Computed values

- boron arsenide, freestanding sheet: hybrid DFT (HSE06) calculated electronic band gap 1.2 eV
- barium lead titanium oxide BaPbTi₂O₆ [#123]: hybrid DFT (HSE06) calculated electronic band gap 3.1 eV